DFT results

solid Fe(C5Me5)2, molecular crystal, space group Cmce, 2 formula units per primitive cell
functional: rev-vdW-DF2
mean Fe–C bond distance: 2.043 Å
intermolecular d_min(C···C): 3.43 Å
smallest intermolecular C–H separation: 2.87 Å
intermolecular d_min(H···H): 2.38 Å